{"formula": "tetragonal intermetallic Ti3Pt4", "sg": "#139", "xc": "DFT-PBEsol", "density of states within about 0.2 eV of the Fermi level [states/eV per atom]": 0.800}
{"formula": "orthorhombic intermetallic TiCoIrAl", "sg": "#47", "xc": "DFT (LDA)", "remark": "doubtful: the run may have ended in a false, metastable or unconverged electronic or spin state", "density of states within about 0.2 eV of the Fermi level [states/eV per atom]": 0.869, "mean Fermi velocity [10⁵ m/s]": 2.645, "largest spin moment on one atom [μB]": 0.000}
{"formula": "orthorhombic intermetallic Ru3Cu", "sg": "#47", "xc": "DFT-HSE06", "density of states within about 0.2 eV of the Fermi level [states/eV per atom]": 0.744, "mean Fermi velocity [10⁵ m/s]": 4.921}
{"formula": "tetragonal Ti2Mo2GeSi", "sg": "#99", "xc": "rev-vdW-DF2", "density of states within about 0.2 eV of the Fermi level [states/eV per atom]": 0.670}
{"formula": "orthorhombic Si2CGe", "sg": "#42", "case": "-0.8% uniaxial deformation along [001]", "xc": "GFN1-xTB (tight binding)", "density of states within about 0.2 eV of the Fermi level [states/eV per atom]": 0.084, "energy relative to the unstrained cell [meV/atom]": 0.448, "uniaxial stress, positive in tension [GPa]": -1.006}
{"formula": "Zr4RuCu", "sg": "Cmmm", "xc": "DFT-HSE06", "density of states within about 0.2 eV of the Fermi level [states/eV per atom]": 0.505}
{"formula": "orthorhombic intermetallic CaLaIn4", "sg": "#44", "xc": "DFT-PBEsol", "density of states within about 0.2 eV of the Fermi level [states/eV per atom]": 0.567, "shear modulus (Hill average) [GPa]": 25.60, "Young's modulus (Hill average) [GPa]": 65.89, "Poisson's ratio (Hill average)": 0.287, "longitudinal speed of sound in a polycrystal [km/s]": 3.612, "transverse speed of sound in a polycrystal [km/s]": 1.974}
{"formula": "HfMoS3Te", "sg": "P3m1", "case": "+1.6% biaxial strain in the (0001) plane", "xc": "HSEsol", "density of states within about 0.2 eV of the Fermi level [states/eV per atom]": 0.241}
{"formula": "orthorhombic scandium germanide ScGe", "sg": "#63", "xc": "WC", "density of states within about 0.2 eV of the Fermi level [states/eV per atom]": 0.518, "mean Fermi velocity [10⁵ m/s]": 4.374}
{"formula": "tetragonal intermetallic FeIr2Rh", "sg": "#119", "case": "pressure: 6 GPa", "xc": "DFT-HSE06", "density of states within about 0.2 eV of the Fermi level [states/eV per atom]": 0.442, "spin polarisation near the Fermi level [%]": 5.51, "largest spin moment on one atom [μB]": 3.584}
{"formula": "cubic rubidium sodium zinc fluoride Rb2NaZnF6", "sg": "#225", "xc": "DFT-HSE06", "remark": "doubtful: the average over energy may be far from the value at the Fermi level itself, and can even change the other way", "density of states within about 0.2 eV of the Fermi level [states/eV per atom]": 0.806}
{"formula": "hcp Rb", "sg": "#194", "xc": "WC", "density of states within about 0.2 eV of the Fermi level [states/eV per atom]": 0.907, "mean Fermi velocity [10⁵ m/s]": 7.150}
{"formula": "YPd2As2", "sg": "P-3m1", "xc": "WC", "density of states within about 0.2 eV of the Fermi level [states/eV per atom]": 0.613}
{"formula": "tetragonal intermetallic Y3RuZn2", "sg": "#123", "xc": "DFT-r2SCAN", "density of states within about 0.2 eV of the Fermi level [states/eV per atom]": 0.710}
{"formula": "tetragonal nickel germanide NiGe", "sg": "#129", "case": "(110) plane strained biaxially by -1.5%", "xc": "rVV10", "density of states within about 0.2 eV of the Fermi level [states/eV per atom]": 0.350, "mean Fermi velocity [10⁵ m/s]": 5.392, "energy relative to the unstrained cell [meV/atom]": 5.742, "mean in-plane stress, positive in tension [GPa]": -4.662}
{"formula": "tetragonal intermetallic LaTiPd2", "sg": "#123", "xc": "DFT-HSE06", "density of states within about 0.2 eV of the Fermi level [states/eV per atom]": 0.511, "mean Fermi velocity [10⁵ m/s]": 5.915}